Simulation summary

trigonal SnGa4Te7 (space group P-3m1), on the lattice of GeGa4Te7 by PBE+D3 => density of states within about 0.4 eV of the Fermi level 0.422 states/eV per atom
trigonal ZrTaWC3 (space group P-3m1) by PBE => density of states within about 0.4 eV of the Fermi level 0.322 states/eV per atom